H3O⁺-assisted hydrolysis of Ge(SiH3)(OH)2–SiH3 (a cluster mimicking SiGe) at the Ge–Si bond in water, 3 further explicit waters, etchant at 1 mol/L, direct path with no adduct
functional: B3LYP-D4/C-PCM
remark: this method missed its lab check; probably too high, as the hydronium must stay beside the bond; ωB97M-V's barriers for Ge and SiGe are far above those from measured etch rates
free energy difference at 25 °C between the two points that fix the ωB97M-V barrier (upper minus lower): 199.6 kJ mol⁻¹

reaction SiHCl2Br(g) + e⁻ → SiCl2Br⁺(g) + H(g) + 2e⁻
functional: PBE0-D3(BJ)//ωB97X-D3(BJ)
remark: not checked against measurements
minimum energy thermochemically required for the reaction at 0 K: 11.48 eV

pair of neutral Ne and Mg atoms in vacuum, lowest electronic state found, relative to the separate atoms
functional: scalar-relativistic MP2
remark: not checked against measurements
interatomic potential energy U(r) at r = 0.8 Å: 90.69 eV
interatomic potential energy U(r) at r = 0.9 Å: 54.60 eV
interatomic potential energy U(r) at r = 1 Å: 32.79 eV
interatomic potential energy U(r) at r = 1.1 Å: 19.89 eV
interatomic potential energy U(r) at r = 1.2 Å: 12.26 eV
interatomic potential energy U(r) at r = 1.3 Å: 7.726 eV

α-GeTe (R3m, #160), point defect As_Ge
functional: HSE06 hybrid DFT
remark: this charge state isn't settled
closest arsenic–tellurium distance, charge state +1: 2.69 Å
magnitude of the As displacement from its lattice site for defect charge +1: 0.12 Å
closest arsenic–tellurium distance, charge state -1: 2.78 Å
magnitude of the As displacement from its lattice site for defect charge -1: 0.13 Å

amorphous In-Ga oxide (In:Ga = 3:1), O atom (bonded to 3 In; 2.68 Å from the defect) at an O vacancy (charge +2; the missing O was bonded to 3 In; nearest metals In at 2.2 Å, In at 2.3 Å, In at 2.3 Å, In at 3.6 Å and In at 3.6 Å)
functional: HSE06 on r2SCAN geometries
remark: such values missed their lab check; a learned potential made the glass
¹⁷O QCC (C_Q): 6.21 MHz

XeF2 precursor or gas species adsorbed on hydroxylated anatase TiO2(001), terminal OH site density 4.7/nm², coverage 0.78 per nm², intact
functional: RPBE-D3//r2SCAN+rVV10
remark: not checked against measurements; the real surface's reconstruction is left out; at best metastable, as a reacted form is lower in r2SCAN+rVV10
ΔE_ads (negative means binding): -0.33 eV

amorphous HfO2 with 6.7 OH groups/nm², intact adsorbed HCOOH, coverage 0.84 per nm²
functional: r2SCAN on r2SCAN+rVV10 geometries
remark: one small patch, and a learned potential made the glass; at best metastable, as a reacted form is lower
adsorption-induced vacuum level shift ΔE_vac (relative to the surface without adsorbate): -0.11 eV

hydroxylated rutile SnO2(110), with 4.7 terminal OH and 4.7 bridging OH per nm², reaction O-GaMe2* + H2O → O-GaMe(OH)* + CH4 (co-reactant's ligand exchange; following O-H* + GaMe3 → O-GaMe2* + CH4; the grafted Ga is bonded to one O and one OH of the surface), 1.29 nm² cell
functional: r2SCAN+rVV10
remark: this method missed its lab check on barriers; sensitive to the slab's thickness
energy barrier measured from the adsorbed state: 1.28 eV
transition state energy with respect to the isolated reactants: 0.46 eV
reverse activation barrier with an intermediate as starting state: 2.07 eV

a-InGaZnO (In:Ga:Zn = 1:2:1), O atom (bonded to 2 In and 1 Zn at 1.91 to 2.09 Å), defect-free, quenched sample 4
functional: HSE06 on r2SCAN geometries
remark: such values missed their lab check; a learned potential made the glass
¹⁷O QCC (C_Q): 6.07 MHz

amorphous Ga2O3, O atom (neighbours Ga at 1.85 Å (which has 4 O), Ga at 1.88 Å (4 O), Ga at 1.92 Å (4 O); 3.63 Å from the defect) at an O vacancy holding one H (charge 0; as H on metal; the missing O was bonded to 3 Ga; nearest metals Ga at 1.7 Å, Ga at 1.9 Å, Ga at 2.1 Å, Ga at 2.8 Å and Ga at 3.1 Å)
functional: LAK on r2SCAN geometries
remark: a learned potential made the glass; this form is never the stable one in HSE06
local s spin magnetization inside the PAW sphere: 0.012 electrons
atomic p spin population (PAW sphere): 0.055 electrons

isolated slab with 8 metal-atom layers built from bulk ferroelectric Pca21 ZrO2 in the (101) orientation, polar axis c, with 1 × (O replaced by 2 F) on each face per 37 Å² cell, faces named by its polarization as cut
functional: r2SCAN+rVV10
remark: not checked against measurements; the film left that phase as it relaxed, and what it became depends on the search
interlayer relaxation between cation layers 1 and 2 relative to the bulk (numbered from the positive polar surface): -18.1 %
interlayer relaxation between cation layers 2 and 3 relative to the bulk (numbered from the positive polar surface): 15.4 %
interlayer relaxation between cation layers 3 and 4 relative to the bulk (numbered from the positive polar surface): -13.5 %
interlayer relaxation between cation layers 4 and 5 relative to the bulk (numbered from the positive polar surface): 13.0 %
interlayer relaxation between cation layers 5 and 6 relative to the bulk (numbered from the positive polar surface): -13.5 %
interlayer relaxation between cation layers 6 and 7 relative to the bulk (numbered from the positive polar surface): 15.4 %

the aqueous cleavage of the Ge-Si bond of Ge(OSiH3)(SiH3)2-SiH3 (a cluster model of SiGe under its native oxide) by HF2⁻, 3 further explicit waters, etchant at 1 mol/L, an alternative to the lowest path found, direct path with no adduct
functional: ωB97M-V/C-PCM//B3LYP-D4
remark: this method missed its lab check; ωB97M-V's barriers for Ge and SiGe are far above those from measured etch rates
Gibbs energy of activation at 25 °C taken as the largest increase from the reactants or any preceding minimum: 160.1 kJ mol⁻¹

Al3Os2 (I4/mmm, #139)
functional: LAK
remark: not checked against measurements
ballistic conductance per unit area across the (001) plane: 0.230 ×10¹⁵ S/m²
ballistic conductance per unit area across the (100) plane: 0.535 ×10¹⁵ S/m²
ballistic conductance per unit area across the (110) plane: 0.555 ×10¹⁵ S/m²
ballistic conductance per unit area across the (101) plane: 0.526 ×10¹⁵ S/m²
ballistic conductance per unit area across the (111) plane: 0.551 ×10¹⁵ S/m²
average Sharvin conductance per unit area over all plane orientations: 0.467 ×10¹⁵ S/m²

a-InGaZnO (In:Ga:Zn = 1:3:2), O atom (bonded to 1 In, 1 Ga and 1 Zn at 1.82 to 2.03 Å), defect-free, quenched sample 1
functional: HSE06 on r2SCAN geometries
remark: such values missed their lab check; a learned potential made the glass
¹⁷O QCC (C_Q): 5.71 MHz

gaseous ZnMeCl⁻, doublet, anion of: chloro(methyl)zinc
functional: ωB97X-D3(BJ)
Hirshfeld charge of the zinc atom: -0.04 e
methyl ligand charge (Hirshfeld): -0.41 e
Hirshfeld charge of the chlorine atom: -0.55 e
unpaired spin population on zinc from Hirshfeld analysis: 0.76
Hirshfeld spin population of the methyl group: 0.17
unpaired spin population on chlorine from Hirshfeld analysis: 0.07

bare Pt(111), one impact of a neutral 6.8 eV Xe atom, incident at 30° from the normal, on a line that passes 2.00 Å from Pt at the top and 1.15 Å from Pt at the top, slab at 0 K, depths below the host's highest atom, negative above it
functional: r2SCAN molecular dynamics
remark: one trajectory, not a mean
distance of the incident particle from the nearest target atom 160.7 fs into the simulation: 2.67 Å
distance of the incident particle from the nearest target atom 190.7 fs into the simulation: 3.02 Å
distance of the incident particle from the nearest target atom 220.7 fs into the simulation: 3.44 Å
distance of the incident particle from the nearest target atom 280.7 fs into the simulation: 4.21 Å
distance of the incident particle from the nearest target atom 310.7 fs into the simulation: 4.65 Å